Relaxed structures from a DFT study of these cases:
- an N vacancy with added 2 H near the interface of SiO2 on the polar faces of Al0.25Ga0.75N
- an N vacancy near the interface of SiO2 on the polar faces of Al0.25Ga0.75N

They can include metastable forms and reference structures, such as a clean host or a free molecule. Learned potentials proposed many of the starting structures, and made any amorphous part.

A periodic cell (Al20Ga59H8N74O73Si33, charge +2, net moment 1 μB), relaxed in r2SCAN:
267
Lattice="11.4786 0 0 -0.4415 11.4701 0 0.8757 -0.6175 24.9292" pbc="T T T"
N 8.47 7.155 0.498
N 2.28 8.815 0.46
N 4.599 11.038 0.585
N 9.384 4.135 0.686
N 3.276 5.692 0.72
N 0.143 6.422 0.701
N 5.397 7.907 0.691
N 1.016 3.368 0.85
N 6.219 4.87 0.752
N 10.734 9.532 0.847
N 7.755 10.299 0.847
N 1.859 0.388 0.867
N 10.356 1.111 0.937
N 7.203 1.877 0.872
N 4.11 2.667 0.96
Ga 8.009 5.381 1.247
Ga 10.272 7.682 1.226
Ga 4.074 9.275 1.213
Ga 6.766 0.058 1.343
Ga 3.721 0.818 1.303
Ga 11.137 4.675 1.329
Ga 1.902 7.003 1.264
Ga 7.193 8.489 1.303
Al 1.03 10.039 1.278
Ga 8.993 2.368 1.395
Ga 2.766 3.95 1.421
Al 4.997 6.148 1.376
Al 9.465 10.827 1.419
Al 0.577 1.63 1.455
Ga 5.888 3.144 1.494
N 8.012 5.416 3.244
N 10.257 7.684 3.215
N 4.087 9.193 3.231
N 1.085 9.947 3.204
N 6.754 0.054 3.308
N 3.707 0.817 3.293
N 0.613 1.609 3.325
N 8.955 2.374 3.346
N 11.155 4.658 3.284
N 4.983 6.185 3.287
N 1.955 6.976 3.264
N 7.136 8.448 3.257
N 9.429 10.758 3.301
N 5.886 3.175 3.414
N 2.79 3.965 3.364
Ga 10.766 9.464 3.845
Ga 1.93 0.287 3.869
Ga 10.306 1.089 3.904
Ga 7.19 1.846 3.945
Ga 4.1 2.62 3.929
Ga 1.016 3.402 3.935
Ga 9.374 4.18 3.903
Al 6.297 4.943 3.914
Al 3.241 5.712 3.912
Ga 0.148 6.447 3.867
Ga 8.494 7.188 3.876
Al 5.403 7.952 3.858
Al 2.363 8.72 3.877
Ga 7.648 10.234 3.889
Ga 4.553 10.982 3.907
N 1.92 0.284 5.834
N 10.3 1.069 5.849
N 6.3 4.932 5.825
N 3.211 5.708 5.836
N 8.498 7.204 5.841
N 5.389 7.981 5.787
N 2.389 8.683 5.822
N 10.765 9.465 5.806
N 7.173 1.808 5.894
N 4.092 2.604 5.884
N 0.983 3.399 5.877
N 9.426 4.179 5.858
N 0.171 6.409 5.861
N 7.614 10.255 5.859
N 4.583 10.96 5.908
Al 6.774 0.048 6.422
Ga 3.676 0.804 6.448
Ga 0.595 1.578 6.442
Ga 8.971 2.365 6.414
Al 11.166 4.649 6.43
Al 1.907 6.935 6.435
Ga 10.277 7.698 6.433
Al 4.115 9.199 6.44
Ga 1.045 9.966 6.448
Ga 9.423 10.734 6.409
Ga 5.868 3.144 6.469
Ga 2.764 3.904 6.458
Ga 8.065 5.421 6.492
Ga 4.989 6.204 6.499
Ga 7.151 8.456 6.475
N 6.797 0.064 8.332
N 8.973 2.349 8.344
N 11.166 4.603 8.321
N 0.631 1.518 8.395
N 2.8 3.838 8.419
N 1.912 6.904 8.371
N 10.236 7.718 8.391
N 4.153 9.184 8.404
N 1.065 10.001 8.436
N 9.435 10.711 8.36
N 3.661 0.823 8.451
N 5.831 3.172 8.45
N 8.019 5.396 8.457
N 5.035 6.202 8.527
N 7.087 8.423 8.465
Ga 4.592 11.008 8.829
Ga 10.288 1.052 8.923
Ga 7.21 1.883 8.944
Ga 0.063 6.4 8.902
Ga 7.67 10.202 8.938
Al 1.92 0.29 9.002
Al 4.1 2.602 8.988
Ga 1.004 3.328 9.018
Ga 9.4 4.125 8.995
Ga 3.258 5.606 9.026
Ga 2.374 8.691 8.988
Ga 10.759 9.47 9.045
Al 6.313 4.901 9.098
Ga 8.478 7.191 9.091
Al 5.384 7.961 9.185
H 4.866 11.114 10.669
N 10.241 1.063 10.837
N 11.526 6.396 10.825
N 1.878 0.277 10.92
N 7.251 1.866 10.911
N 4.081 2.609 10.867
N 9.399 4.056 10.918
N 7.691 10.19 10.882
N 0.955 3.231 10.976
N 3.17 5.618 11.047
N 8.472 7.206 11.044
N 2.306 8.528 10.98
N 6.33 4.851 11.064
Al 1.767 6.785 11.126
N 10.786 9.501 11.054
N 5.268 8.001 11.235
Ga 6.886 0.058 11.322
Al 0.48 1.465 11.514
Al 9.007 2.332 11.52
Ga 5.84 3.028 11.523
Ga 11.154 4.596 11.524
Ga 9.432 10.776 11.489
Ga 3.558 0.926 11.644
Ga 1.123 9.962 11.566
Ga 2.691 3.806 11.682
Ga 8.163 5.369 11.665
Ga 10.278 7.674 11.724
Ga 7.166 8.475 11.722
Ga 4.987 6.058 11.758
Al 3.722 8.647 12.197
O 6.783 -0.027 13.143
O 11.646 0.867 13.13
O 9.285 2.159 13.223
H 2.724 3.639 13.197
O 11.438 5.14 13.238
H 10.496 7.825 13.232
O 2.54 9.785 13.165
H 6.065 1.215 13.293
O 5.476 2.078 13.26
O 8.757 5.37 13.368
O 7.346 8.998 13.472
O 5.09 5.904 13.589
O 8.957 11.1 13.749
Si 10.264 1.108 13.951
Si 7.387 10.502 14.015
Si 10.145 5.312 14.183
O 3.719 7.949 14.158
Si 3.04 9.416 14.703
Si 5.331 2.564 14.863
O 6.531 3.641 14.868
Si 4.28 6.454 14.857
O 4.253 10.42 14.944
O 3.838 3.076 15.112
O 2.95 5.544 15.135
O 10.162 4.065 15.205
O 10.228 6.619 15.178
O 10.692 1.546 15.447
O 6.825 10.68 15.52
O 1.2 3.403 15.621
O 5.629 1.262 15.758
Si 2.686 4.042 15.765
O 7.872 5.768 15.927
O 2.034 9.246 15.914
Si 5.759 -0.344 15.955
Si 11.118 3.045 15.983
Si 7.265 4.271 16.165
O 5.094 6.723 16.258
Si 9.096 6.815 16.305
O 8.78 8.416 16.477
O 11.088 9.709 16.682
O 8.22 3.144 16.796
O 6.015 4.455 17.19
O 2.989 4.116 17.316
Si 1.081 9.322 17.266
Si 9.612 9.511 17.36
O 4.896 10.615 17.402
O 10.713 3.143 17.56
O 8.776 10.885 17.601
Si 5.656 5.96 17.661
O 9.573 6.343 17.776
O 1.099 7.877 18.009
Si 9.169 3.088 18.12
O 1.626 10.487 18.269
O 6.999 6.467 18.463
O 4.438 5.852 18.702
Si 3.241 4.745 18.765
O 8.945 1.708 18.904
Si 8.502 5.938 18.934
O 9.96 9.003 18.86
Si 5.496 -0.453 18.977
Si 8.611 0.135 18.958
O 7.045 -0.097 19.123
O 8.679 4.321 19.068
O 4.66 0.918 19.186
O 1.926 5.567 19.196
Si 1.429 7.088 19.417
O 3.631 3.475 19.664
Si 1.841 -0.314 19.759
O 2.213 1.26 19.839
O 4.582 9.714 19.833
Si 3.702 1.911 20.053
O 2.615 7.932 20.101
Si 10.075 9.915 20.209
O 11.355 10.891 20.18
O 8.92 6.64 20.314
O 8.818 10.912 20.27
O 11.603 6.905 20.362
Si 3.368 9.186 20.787
O 2.337 10.434 20.858
Si 10.214 7.196 21.121
O 10.123 8.798 21.356
O 4.325 1.951 21.536
O 5.787 -0.235 22.061
O 3.691 8.715 22.31
Si 5.23 1.166 22.604
O 10.111 6.475 22.594
O 5.349 4.186 23.222
O 1.585 7.283 23.219
O 6.159 8.624 23.163
O 11.47 4.259 23.282
O 2.746 4.669 23.339
O 6.424 1.925 23.403
O 10.177 1.898 23.384
O 8.771 4.102 23.385
O 7.384 6.237 23.401
O 1.533 0.861 23.496
O 4.658 6.6 23.542
Ga 5.996 10.364 23.504
O 8.183 -0.573 23.569
O 8.723 8.315 23.564
Si 2.701 8.366 23.57
O 10.321 10.336 23.648
O 4.116 0.614 23.728
Ga 7.01 3.709 23.728
Ga 1.187 5.551 23.668
Si 8.938 6.728 23.689
O 1.96 9.831 23.687
Si 10.196 3.446 23.793
Si 4.193 5.058 23.841
Si 6.133 7.22 23.837
Ga 11.267 0.581 23.881
Si 2.696 -0.084 24.03
Si 8.841 9.841 24.001
H 8.037 1.232 24.775
H 1.923 2.736 24.753
H 11.56 9.008 24.754
H 5.087 2.093 24.876

A periodic cell (Al20Ga59H8N74O73Si33, charge +1), relaxed in r2SCAN:
267
Lattice="11.4786 0 0 -0.4415 11.4701 0 0.8757 -0.6175 24.9292" pbc="T T T"
N 2.275 8.864 0.435
N 8.464 7.207 0.512
N 4.596 11.088 0.57
N 9.375 4.188 0.676
N 6.214 4.926 0.733
N 3.268 5.747 0.712
N 0.13 6.473 0.693
N 5.399 7.959 0.675
N 7.194 1.937 0.85
N 1.009 3.427 0.835
N 10.732 9.588 0.828
N 7.759 10.35 0.832
N 1.854 0.445 0.855
N 10.351 1.162 0.916
N 4.103 2.73 0.939
Ga 8 5.432 1.245
Ga 1.892 7.059 1.247
Ga 10.267 7.74 1.22
Ga 4.068 9.325 1.191
Ga 6.766 0.116 1.318
Ga 3.72 0.88 1.282
Ga 11.127 4.728 1.321
Ga 7.188 8.544 1.296
Al 1.028 10.095 1.258
Al 0.57 1.69 1.438
Ga 8.986 2.421 1.376
Ga 2.757 4.009 1.414
Al 4.992 6.204 1.364
Al 9.464 10.883 1.408
Ga 5.879 3.205 1.479
N 8.002 5.482 3.238
N 1.948 7.046 3.248
N 10.248 7.753 3.203
N 7.127 8.516 3.244
N 4.08 9.261 3.205
N 1.077 10.018 3.183
N 6.748 0.129 3.279
N 3.699 0.896 3.271
N 0.605 1.689 3.309
N 8.946 2.448 3.326
N 11.146 4.726 3.274
N 4.975 6.254 3.273
N 9.423 10.829 3.285
N 5.874 3.248 3.396
N 2.78 4.037 3.354
Ga 1.923 0.363 3.846
Al 5.393 8.023 3.846
Ga 10.758 9.534 3.831
Ga 10.296 1.165 3.884
Ga 7.18 1.922 3.927
Ga 4.09 2.697 3.927
Ga 1.009 3.48 3.935
Ga 9.367 4.252 3.9
Al 6.286 5.013 3.91
Al 3.234 5.783 3.902
Ga 0.14 6.517 3.852
Ga 8.484 7.256 3.869
Al 2.357 8.795 3.857
Ga 7.636 10.306 3.866
Ga 4.546 11.057 3.879
N 1.908 0.376 5.805
N 10.286 1.161 5.823
N 6.285 5.012 5.818
N 3.203 5.789 5.826
N 0.164 6.493 5.837
N 8.486 7.28 5.829
N 5.379 8.063 5.769
N 2.38 8.777 5.795
N 10.746 9.543 5.786
N 7.598 10.338 5.822
N 7.161 1.904 5.867
N 4.079 2.698 5.883
N 0.976 3.497 5.883
N 9.42 4.269 5.854
N 4.575 11.05 5.861
Al 6.762 0.139 6.392
Ga 3.672 0.885 6.429
Ga 0.581 1.667 6.418
Ga 8.954 2.454 6.406
Al 11.156 4.75 6.439
Al 1.897 7.028 6.406
Ga 10.269 7.768 6.419
Al 4.112 9.298 6.42
Ga 1.025 10.061 6.418
Ga 9.399 10.824 6.374
Ga 5.858 3.229 6.484
Ga 2.759 3.997 6.48
Ga 8.045 5.501 6.496
Ga 4.98 6.291 6.499
Ga 7.143 8.544 6.462
N 6.793 0.174 8.271
N 8.958 2.455 8.327
N 11.156 4.729 8.339
N 1.904 7.019 8.32
N 9.399 10.819 8.309
N 3.655 0.914 8.403
N 0.611 1.629 8.364
N 10.231 7.779 8.371
N 7.09 8.518 8.441
N 4.151 9.297 8.361
N 1.02 10.118 8.396
N 5.813 3.264 8.466
N 2.791 3.952 8.48
N 7.984 5.475 8.458
N 5.018 6.3 8.523
Ga 10.265 1.147 8.9
Ga 2.358 8.811 8.919
Ga 7.635 10.32 8.926
Ga 4.604 11.122 8.855
Al 1.919 0.412 8.967
Ga 7.202 1.963 8.958
Al 4.098 2.657 9
Ga 0.958 3.422 8.991
Ga 9.381 4.224 9.001
Ga 3.23 5.777 9.031
Ga 0.102 6.525 8.959
Ga 10.687 9.557 8.965
Al 6.278 4.995 9.148
Ga 8.467 7.267 9.078
Al 5.38 8.07 9.159
H 5.425 -0.211 10.506
N 10.224 1.172 10.798
N 7.66 10.315 10.847
N 1.847 0.409 10.851
N 7.251 1.978 10.908
N 4.032 2.624 10.891
N 9.408 4.161 10.92
N 0.12 6.545 10.886
N 2.279 8.759 10.871
N 0.939 3.332 11.017
N 8.466 7.261 11.019
N 10.668 9.574 10.959
N 6.269 4.97 11.129
N 3.145 5.781 11.116
N 5.26 8.145 11.153
Ga 0.97 10.099 11.225
Ga 2.713 3.927 11.274
Ga 6.87 0.2 11.429
Al 1.798 7.038 11.394
Al 0.457 1.52 11.511
Al 9 2.428 11.518
Ga 11.149 4.741 11.539
Ga 9.377 10.888 11.481
Ga 5.816 3.104 11.604
Ga 7.161 8.574 11.643
Ga 8.138 5.447 11.699
Ga 10.236 7.776 11.732
Ga 4.969 6.263 11.882
Ga 3.394 1.063 11.989
Al 3.783 9.137 11.958
H 3.698 10.902 12.082
O 11.551 0.793 13.057
O 5.388 2.115 13.095
O 6.213 11.142 13.115
O 9.258 2.158 13.212
H 10.466 7.919 13.24
H 2.73 1.372 13.339
O 11.453 5.184 13.269
O 8.772 5.311 13.388
O 2.834 8.682 13.373
O 7.505 8.842 13.412
O 4.952 6.255 13.706
O 8.87 11.073 13.673
Si 10.192 1.05 13.915
Si 7.336 10.337 13.964
Si 10.151 5.244 14.227
Si 5.337 2.358 14.691
O 4.12 10.251 14.919
O 3.819 2.806 15.032
O 6.478 3.484 14.964
Si 3.07 9.02 14.969
O 10.259 3.957 15.197
O 3.024 5.246 15.179
Si 4.306 6.28 15.195
O 10.175 6.516 15.255
O 10.665 1.414 15.41
O 6.758 10.419 15.47
O 5.663 1.07 15.596
O 1.251 3.177 15.623
O 3.718 7.72 15.615
Si 2.758 3.76 15.786
O 1.757 9.384 15.834
Si 5.253 10.952 15.849
Si 11.163 2.882 15.965
O 7.939 5.411 16.074
Si 7.301 3.915 16.283
O 5.332 6.049 16.438
Si 9.051 6.572 16.408
O 8.591 8.134 16.582
O 10.825 9.593 16.694
O 8.361 2.797 16.767
Si 0.876 9.335 17.201
O 3.116 3.796 17.338
Si 9.388 9.295 17.401
O 4.863 10.573 17.359
O 6.242 3.954 17.521
O 10.816 2.923 17.556
O 8.481 10.619 17.655
Si 5.781 5.461 17.897
O 9.632 6.151 17.861
O 1.001 7.917 18.009
Si 9.281 2.802 18.118
O 1.362 10.524 18.215
O 7.078 6.098 18.678
Si 3.159 4.556 18.75
Si 5.347 -0.426 18.91
O 9.079 1.439 18.939
O 1.881 5.53 18.884
O 4.508 5.455 18.879
O 9.804 8.812 18.894
Si 8.446 -0.041 19.004
Si 8.622 5.642 19.028
O 4.413 0.889 19.094
O 8.832 4.031 19.087
O 6.862 0.036 19.174
Si 1.439 7.025 19.306
Si 1.608 -0.446 19.761
O 3.216 3.356 19.802
O 4.442 9.767 19.811
O 2.046 1.081 20.041
O 2.726 7.731 19.983
Si 3.506 1.804 20.094
Si 9.903 9.753 20.216
O 11.099 10.83 20.157
O 8.558 10.632 20.31
O 9.069 6.329 20.412
O 11.712 6.816 20.394
Si 3.273 9.074 20.7
O 2.044 10.122 20.771
Si 10.309 7.06 21.149
O 10.111 8.653 21.358
O 4.317 1.902 21.485
O 5.769 -0.234 22.069
O 3.639 8.678 22.241
Si 5.235 1.184 22.58
O 10.195 6.471 22.69
O 6.151 8.655 23.141
O 5.324 4.192 23.231
O 1.534 7.34 23.236
O 11.497 4.243 23.282
O 2.732 4.74 23.333
O 10.153 1.924 23.39
O 6.437 1.959 23.353
O 8.77 4.129 23.367
O 7.406 6.274 23.395
O 1.532 0.909 23.483
O 4.681 6.625 23.525
Si 2.679 8.407 23.536
Ga 6 10.392 23.5
O 8.184 -0.538 23.562
O 8.727 8.349 23.56
O 10.321 10.371 23.609
O 4.118 0.68 23.729
Ga 7.005 3.743 23.704
Ga 1.157 5.596 23.658
Si 8.96 6.767 23.703
O 1.99 9.893 23.661
Si 10.192 3.475 23.784
Si 4.185 5.1 23.834
Si 6.148 7.255 23.821
Ga 11.266 0.616 23.856
Si 2.701 -0.024 24.021
Si 8.847 9.879 23.986
H 1.913 2.804 24.738
H 11.554 9.056 24.735
H 8.031 1.296 24.753
H 5.066 2.163 24.854

A periodic cell (Al20Ga59H8N74O73Si33, charge -1), relaxed in r2SCAN:
267
Lattice="11.4786 0 0 -0.4415 11.4701 0 0.8757 -0.6175 24.9292" pbc="T T T"
N 2.283 8.856 0.418
N 8.473 7.198 0.502
N 4.605 11.075 0.557
N 9.384 4.177 0.654
N 6.223 4.914 0.715
N 3.278 5.735 0.695
N 0.14 6.463 0.676
N 5.407 7.947 0.66
N 1.859 0.431 0.836
N 7.204 1.926 0.831
N 1.017 3.413 0.82
N 10.742 9.578 0.815
N 7.769 10.341 0.817
N 10.361 1.152 0.899
N 4.11 2.717 0.919
Ga 8.009 5.419 1.244
Ga 1.902 7.048 1.246
Ga 10.277 7.729 1.221
Ga 4.076 9.313 1.194
Ga 6.774 0.107 1.319
Ga 3.725 0.868 1.281
Ga 11.136 4.716 1.316
Ga 7.195 8.535 1.296
Al 1.038 10.082 1.262
Al 0.58 1.677 1.435
Ga 8.994 2.411 1.372
Ga 2.767 3.995 1.409
Al 5 6.191 1.359
Al 9.473 10.873 1.404
Ga 5.885 3.191 1.47
N 3.706 0.88 3.248
N 8.008 5.467 3.222
N 1.955 7.034 3.232
N 10.255 7.739 3.19
N 7.132 8.502 3.232
N 4.086 9.246 3.187
N 1.087 10.004 3.173
N 6.755 0.117 3.262
N 0.614 1.672 3.294
N 8.955 2.434 3.308
N 2.789 4.022 3.337
N 11.153 4.713 3.257
N 4.983 6.24 3.257
N 9.431 10.817 3.27
N 5.88 3.235 3.376
Ga 10.766 9.522 3.834
Ga 1.935 0.351 3.861
Ga 10.305 1.152 3.888
Ga 7.186 1.911 3.928
Ga 4.098 2.676 3.933
Ga 1.016 3.464 3.934
Ga 9.375 4.236 3.901
Al 6.29 4.997 3.912
Al 3.241 5.768 3.903
Ga 0.148 6.502 3.858
Ga 8.49 7.241 3.869
Al 5.396 8.01 3.853
Al 2.367 8.782 3.865
Ga 7.642 10.295 3.869
Ga 4.551 11.044 3.884
N 1.923 0.361 5.802
N 10.295 1.147 5.812
N 7.164 1.89 5.849
N 9.425 4.252 5.84
N 6.287 4.996 5.804
N 3.207 5.773 5.805
N 0.171 6.475 5.825
N 8.492 7.261 5.814
N 5.378 8.052 5.76
N 2.39 8.762 5.788
N 10.752 9.528 5.773
N 7.602 10.322 5.805
N 4.581 11.033 5.831
N 4.085 2.669 5.864
N 0.98 3.479 5.86
Al 6.754 0.122 6.401
Ga 0.593 1.653 6.433
Ga 8.955 2.434 6.413
Al 11.164 4.726 6.445
Al 1.91 7.01 6.417
Ga 10.273 7.753 6.421
Ga 1.035 10.046 6.427
Ga 9.403 10.811 6.378
Ga 3.699 0.855 6.483
Ga 5.853 3.21 6.498
Ga 2.768 3.974 6.483
Ga 8.045 5.481 6.499
Ga 4.979 6.275 6.512
Ga 7.143 8.526 6.462
Al 4.125 9.301 6.457
N 6.809 0.162 8.24
N 8.963 2.441 8.319
N 11.162 4.704 8.329
N 1.908 6.997 8.316
N 9.409 10.803 8.296
N 3.673 0.884 8.418
N 0.618 1.615 8.36
N 2.797 3.929 8.429
N 7.985 5.453 8.446
N 10.229 7.763 8.359
N 7.09 8.492 8.418
N 4.159 9.296 8.368
N 1.022 10.097 8.388
N 5.805 3.246 8.455
N 5.018 6.278 8.505
Ga 10.271 1.134 8.904
Ga 0.102 6.499 8.944
Ga 2.38 8.798 8.915
Ga 7.629 10.309 8.905
Al 1.936 0.398 8.967
Ga 7.197 1.936 8.963
Al 4.074 2.638 9.032
Ga 1.001 3.413 9.034
Ga 9.386 4.203 9.006
Ga 10.69 9.542 8.968
Al 6.271 4.973 9.147
Ga 3.233 5.718 9.067
Ga 8.462 7.247 9.073
Al 5.368 8.057 9.151
Ga 4.668 11.131 9.161
N 1.822 0.391 10.844
N 10.206 1.15 10.8
N 7.636 10.28 10.81
N 7.224 1.926 10.895
N 4 2.605 10.886
N 9.383 4.135 10.921
N 11.581 6.519 10.867
N 2.258 8.741 10.867
N 0.939 3.321 10.983
N 8.46 7.232 11.009
N 10.65 9.563 10.955
N 6.253 4.95 11.115
N 3.143 5.762 11.055
N 5.256 8.109 11.14
Ga 6.594 0.073 11.218
Ga 0.957 10.085 11.224
Al 1.803 6.995 11.301
Al 0.445 1.537 11.485
Al 8.945 2.388 11.505
Ga 11.15 4.694 11.516
Ga 9.316 10.871 11.453
Ga 5.787 3.056 11.565
Ga 7.149 8.557 11.61
Ga 2.703 3.895 11.685
Ga 8.111 5.417 11.69
Ga 10.232 7.754 11.71
Ga 3.401 1.035 11.931
Ga 4.925 6.23 11.857
Al 3.785 9.137 11.919
H 3.686 10.847 12.049
O 6.634 -0.309 13.008
O 11.578 0.878 13.07
O 5.397 2.193 13.133
O 9.255 2.209 13.208
H 2.735 3.917 13.209
H 10.455 7.901 13.219
O 11.387 5.176 13.251
H 2.857 1.168 13.359
O 8.703 5.32 13.408
O 2.878 8.724 13.381
O 7.51 8.873 13.375
O 8.874 11.113 13.603
O 4.916 6.251 13.707
Si 10.194 1.092 13.881
Si 7.316 10.39 13.86
Si 10.1 5.25 14.209
Si 5.343 2.403 14.71
O 6.466 3.545 15.007
Si 3.104 9.06 14.959
O 4.124 10.313 14.961
O 3.838 2.801 15.149
O 10.229 3.991 15.225
Si 4.317 6.311 15.206
O 10.152 6.533 15.24
O 3.039 5.288 15.315
O 10.636 1.44 15.401
O 6.792 10.474 15.396
O 5.72 1.119 15.613
O 1.238 3.207 15.634
O 3.758 7.768 15.626
Si 2.752 3.772 15.821
O 1.775 9.397 15.833
Si 5.305 11 15.827
Si 11.149 2.903 15.95
O 7.944 5.436 16.129
Si 7.294 3.943 16.315
O 5.371 6.103 16.446
Si 9.059 6.6 16.413
O 8.601 8.165 16.6
O 10.837 9.627 16.704
O 8.344 2.814 16.801
Si 0.894 9.351 17.189
O 3.05 3.765 17.398
Si 9.398 9.33 17.405
O 4.973 10.605 17.358
O 10.817 2.938 17.553
O 6.243 3.992 17.565
O 8.484 10.649 17.677
Si 5.787 5.508 17.902
O 9.645 6.196 17.875
O 1.002 7.93 18.002
Si 9.291 2.831 18.126
O 1.386 10.531 18.217
O 7.081 6.136 18.707
Si 3.162 4.575 18.768
Si 5.388 -0.397 18.9
O 1.885 5.55 18.927
O 4.496 5.501 18.865
O 9.822 8.849 18.901
Si 8.468 -0.004 19.027
O 9.101 1.474 18.967
Si 8.629 5.678 19.031
O 4.434 0.91 19.072
O 8.85 4.067 19.095
O 6.888 0.08 19.233
Si 1.445 7.053 19.306
Si 1.639 -0.414 19.751
O 3.273 3.397 19.849
O 4.468 9.79 19.794
O 2.066 1.122 20.004
O 2.725 7.783 19.972
Si 3.535 1.828 20.078
Si 9.932 9.783 20.224
O 11.136 10.851 20.169
O 8.594 10.67 20.329
O 9.075 6.363 20.419
O 11.72 6.849 20.397
Si 3.299 9.11 20.694
O 2.093 10.185 20.775
Si 10.319 7.085 21.153
O 10.13 8.678 21.364
O 4.341 1.879 21.474
O 5.784 -0.258 22.071
O 3.656 8.684 22.23
Si 5.25 1.162 22.573
O 10.209 6.48 22.688
O 6.164 8.64 23.123
O 5.335 4.182 23.215
O 1.558 7.327 23.211
O 6.451 1.946 23.336
O 8.778 4.111 23.34
O 11.501 4.245 23.258
O 2.744 4.729 23.315
O 10.178 1.918 23.359
O 7.42 6.266 23.383
O 8.193 -0.55 23.542
O 1.542 0.895 23.458
O 4.694 6.612 23.505
O 8.735 8.344 23.546
Si 2.693 8.401 23.526
Ga 6.01 10.373 23.509
O 1.993 9.883 23.636
O 10.329 10.366 23.59
O 4.124 0.667 23.713
Ga 7.015 3.731 23.7
Ga 1.17 5.587 23.652
Si 8.97 6.765 23.701
Si 10.202 3.467 23.767
Si 4.196 5.088 23.824
Si 6.158 7.244 23.813
Ga 11.278 0.608 23.851
Si 2.707 -0.038 24.007
Si 8.857 9.874 23.977
H 8.04 1.281 24.735
H 1.922 2.79 24.723
H 11.567 9.045 24.722
H 5.068 2.15 24.835
